Crystal	System	Theory	Remark	Result
a single Mo adatom on Ta(110) with In in a quarter of its top layer	-	DFT-PBEsol	not checked against measurements; the added element's arrangement is assumed	surface migration energy by the hopping mechanism, easiest direction 1.655 eV; exchange diffusion barrier with a surface atom 0.931 eV
amorphous InGaZnO4 (cooled at 3 K/ps)	O atom (bonded to 1 In, 1 Ga and 1 Zn at 1.82 to 2.15 Å), defect-free, quenched sample 8	HSE06 on r2SCAN geometries	such values missed their lab check; a learned potential made the glass	¹⁷O NMR quadrupolar coupling parameter C_Q 5.27 MHz
transition state 2 of the Zr(OH)₂F-OZr(OH)₃ + HF₂⁻ reaction in aqueous solution (Zr–O scission, cluster model of ZrO₂)	3 further explicit waters, etchant at 1 mol/L, a path on which the metal first binds the new group; at this point: Zr-F forms	B3LYP-D4/C-PCM	-	Zr–O distance to the leaving group 2.148 Å; imaginary frequency (absolute value) 97 cm⁻¹; Zr-F distance (forming bond) 3.077 Å; angle of the bond being formed to the leaving-group bond 78 degrees
SiMe2(NMe2)2 adsorbed on bare Ti(0001)	coverage 0.84 per nm², reacted: split into SiC4H10N (on Ti), 2 × H (on Ti) and C2H6N (on Ti), 1 Si-N and 2 C-H bonds opened	vdW-DF2	the same calculation in r2SCAN+rVV10 missed its lab check; other products may be lower	reactive chemisorption energy, gas-phase reference (negative = exothermic) -3.16 eV
SiO₂-on-Si₃N₄ structure (model no. 2)	N atom (bonded to 3 Si at 1.71 to 1.74 Å; 1.7 Å from the defect's centre; 0.4 Å into the amorphous Si3N4 from the interface) at a Si dangling bond (backed by three N) (charge +1; 2.0 Å into the amorphous Si3N4 from the interface) in a stack	r2SCAN ΔSCF on HSE06 geometries	atoms' shifts narrowly missed their lab check; one small model of the interface	N 1s CLS vs. mean BE inside defect-free a-Si₃N₄ 1.63 eV
a-InGaO (In:Ga = 1:1)	O atom (bonded to 3 Ga at 1.83 to 2.05 Å) (the higher in coupling of 2 such), defect-free, melt-quenched sample 3	DFT-r2SCAN	such values missed their lab check; a learned potential made the glass	¹⁷O NMR quadrupolar coupling parameter C_Q 4.91 MHz; asymmetry parameter of the nuclear quadrupole interaction 0.42
Si3Ge (P-4m2) with C on 6.25% of the Ge sites (7.5×10²⁰ cm⁻³)	ordered alloy, periodic array of neutral dopants, at the undoped r2SCAN lattice, no spin-orbit coupling	LAK on r2SCAN geometries	not checked against measurements	doping-induced valence band edge shift (aligned at the host cores) -0.019 eV; unfolded weight at the valence band edge E_v 95 %; C-projected weight of the valence-band edge 1.4 %; doping-induced conduction band edge shift (aligned at the host cores) 0.007 eV; Bloch character retained by the conduction band edge 94 %; fraction of the conduction band edge state on carbon 1.5 %
Al₂SiO₅-covered GaN(0001)	O atom (bonded to 1 Si at 1.67 Å and 2 Al at 1.79 to 2.00 Å; 3.0 Å into the amorphous Al2SiO5 from the interface at the N face (000-1) of GaN) in a stack	PBEsol ΔSCF on HSE06 geometries	atoms' shifts narrowly missed their lab check; one small model of the interface	O 1s core-electron binding energy shift (ΔCEBE), with the a-Al₂SiO₅ interior average set to zero 0.05 eV; initial-state component of the oxygen 1s chemical shift from the mean peak position inside the amorphous Al₂SiO₅ 0.14 eV; total minus initial-state O 1s core-level shift (both relative to the mean line inside the amorphous Al₂SiO₅) -0.09 eV